First-principles data

HfMn₂Ga₅ (I4/mmm, No. 139), no spin by rVV10 (remark: doubtful: it includes the strain energy of another functional's geometry) → energy relative to the ferromagnetic start 531.5 meV per Mn atom
MnTcF₆ (Fm3̄m, No. 225), no spin by PBEsol+U → energy relative to the ferromagnetic start 5267 meV per Mn atom